Simulation summary

Formula & Symmetry & Case & Method & Remark & Result \\
\hline
MnGaS$_{2}$I & P2/m & on the lattice of MnGaSe2I & DFT-r2SCAN & - & average nearest-neighbor distance 2.566 Å; S-site bond length averaged over the 3 nearest neighbours 2.472 Å \\
YScInN$_{3}$ & P3m1 & -0.8% biaxial strain in the (11-20) plane & MACE-MPA-0 (machine-learned potential) & - & E$_{strain}$ 1.758 meV atom⁻¹; direction-averaged in-plane stress σ$_{ip}$ (positive for tension) -2.708 GPa \\
hafnium titanate & P$\bar{4}$m2 & - & DFT-PBE & - & volume per atom 10.7 Å³ per atom \\
mercury monochloride & I4/mmm & -1% biaxial strain in the (100) plane & rev-vdW-DF2 & doubtful & m$_{h}$* (harmonic average over directions) 1.100 m_0 \\
AsNbSe$_{2}$Te$_{2}$ & P$\bar{6}$m2 & - & DFT-r2SCAN & - & N(E) within ~0.2 eV of E$_{F}$ 0.665 states/eV per atom \\
Ti$_{3}$N$_{2}$O$_{3}$ & Cmc2$_{1}$ & - & DFT-PBE & - & volume per atom 11.7 Å³ per atom \\
SrHfRu$_{4}$Si$_{4}$ & C2/m & - & RPBE & - & N(E) within ~0.2 eV of E$_{F}$ 0.487 states/eV per atom \\
CsRbLu$_{2}$Se$_{4}$ & P1 & - & SevenNet-l3i5 (machine-learned potential) & - & volume per atom 31.0 Å³ per atom \\
SrCaHf2O6 & P4/mmm & - & vdW-DF-cx & - & volume per atom 13.8 Å³ per atom \\
SnSb$_{2}$Te$_{4}$ & - & 2D slab, +0.75% biaxial strain in its plane & DFT (LDA) & - & m$_{h}$* (harmonic average over directions) 0.351 m_0; E$_{strain}$ 0.594 meV atom⁻¹; mean normal membrane stress (tension positive) 0.807 N/m \\
HfZrS$_{4}$ & - & 2D slab, +2% uniaxial strain in its plane, at right angles to a shortest lattice vector & PBE0@PBE & - & calculated band-gap energy 2.89 eV \\
Mn$_{6}$Co$_{16}$Ge$_{7}$ & Fm$\bar{3}$m & - & DFT-PBE & - & volume per atom 12.6 Å³ per atom \\